{"compound": "Ge2H12B2N2", "space_group": "P21/c", "system": "at 4 GPa", "method": "LAK", "calculated smallest valence-to-conduction band gap at the same k-point [eV]": 4.033}
{"compound": "Ne", "space_group": "Im-3m", "system": "biaxial ε∥ = +3%, (001) plane", "method": "HSE06+D3", "calculated smallest valence-to-conduction band gap at the same k-point [eV]": 14.68, "strain energy [meV/atom]": -0.178, "mean in-plane normal stress in the tension-positive convention [GPa]": -0.032, "measured": "unstrained Ne (solid, Fm-3m): band gap 21.58 eV"}
{"compound": "La2Hf2SiO9", "space_group": "C2/m", "system": "lattice parameters set to La2Ti2SiO9 values", "method": "GW (G0W0@r2SCAN)", "calculated smallest valence-to-conduction band gap at the same k-point [eV]": 6.084}
{"compound": "Cs2InBiI6", "space_group": "R3", "system": "[1-100], [0001] shear strain component = +0.75%", "method": "B3LYP", "calculated smallest valence-to-conduction band gap at the same k-point [eV]": 1.259}